{"formula": "LaO5TiY", "sg": "P2_1/m", "case": "(001) surface plane", "xc": "DFT-r2SCAN", "ionization potential [eV]": 6.1}
{"formula": "Hf3N6Na2Sc6", "sg": "P6_3/mmc", "xc": "r²SCAN+rVV10", "calculated band gap [eV]": 0.0}